Task: estimate the r2SCAN+rVV10 result for single W atom on freestanding monolayer 1H-MoSe2 with one Mo and three adjacent Se atoms removed from the upper face (adsorbed from above, 77-atom sheet supercell).
Answer: HOMO energy relative to the vacuum level on the atom's side -5.39 eV and LUMO energy relative to the vacuum level on the atom's side -4.80 eV